Computed values

Calculations on ordered Mo0.5W1.5Ta [P2/m] with HSE yield an electronic DOS in a window of about ±0.2 eV centered on the Fermi energy of 0.415 states/eV per atom.
Calculations on Nb5Ag [Cmmm] with WC yield an electronic DOS in a window of about ±0.2 eV centered on the Fermi energy of 0.982 states/eV per atom.
Calculations on RuTa2 [P-3m1] with WC yield an electronic DOS in a window of about ±0.2 eV centered on the Fermi energy of 0.419 states/eV per atom.
With OFR2, we obtain for AgBaO2 [P4/mmm] an electronic DOS in a window of about ±0.2 eV centered on the Fermi energy of 0.155 states/eV per atom and a Fermi-surface average of vF of 8.435 10⁵ m/s.
With AM05, we obtain for W2V3 [Fmmm] an electronic DOS in a window of about ±0.2 eV centered on the Fermi energy of 1.031 states/eV per atom.
With DFT-LDA, we obtain for GaHfIrMg [F-43m] an electronic DOS in a window of about ±0.2 eV centered on the Fermi energy of 0.397 states/eV per atom and a Fermi-surface average of vF of 4.524 10⁵ m/s.
With LAK, we obtain for BaO6RhSi [P312] an electronic DOS in a window of about ±0.2 eV centered on the Fermi energy of 0.189 states/eV per atom, a DOS spin polarization near EF of 58.05 % and a largest local magnetic moment (spin contribution) of 1.367 Bohr magnetons.
Calculations on Mo3PtRh2 [P4/mmm] (lattice fixed to that of V3Rh2Pt) with DFT-LDA yield an electronic DOS in a window of about ±0.2 eV centered on the Fermi energy of 0.680 states/eV per atom.
With GGA-PBEsol, we obtain for niobium monoxide [Pm-3m] (+1% uniaxial deformation along [111]) an electronic DOS in a window of about ±0.2 eV centered on the Fermi energy of 0.379 states/eV per atom, an elastic strain energy of 1.130 meV atom⁻¹ and a uniaxial tensile stress (negative in compression) of 2.976 GPa.
With vdW-DF-cx, we obtain for PdPtSe4 [C2/m] an electronic DOS in a window of about ±0.2 eV centered on the Fermi energy of 0.358 states/eV per atom.
Calculations on Na2MnSnSTe3 [Cm] with PBEsol+SOC yield an electronic DOS in a window of about ±0.2 eV centered on the Fermi energy of 0.226 states/eV per atom, a largest local magnetic moment (spin contribution) of 3.832 Bohr magnetons and a maximum absolute m_orb over all atomic sites of 0.047 Bohr magnetons.
With r²SCAN, we obtain for PdPtTi4 [P4/mmm] an electronic DOS in a window of about ±0.2 eV centered on the Fermi energy of 0.553 states/eV per atom.